NiPd in Pm-3m, at 1.5 GPa by DFT-PBEsol -> volume 12.5 Å³ per atom
MgPbSSe in P3m1 by PET-OMAD-S (machine-learned potential) -> volume 30.2 Å³ per atom
monoclinic cobalt monogermanide by DFT-PBEsol -> volume 12.8 Å³ per atom
GaAl$_{2}$P$_{3}$ in P3m1 by revPBE+D3(BJ) -> volume 20.1 Å³ per atom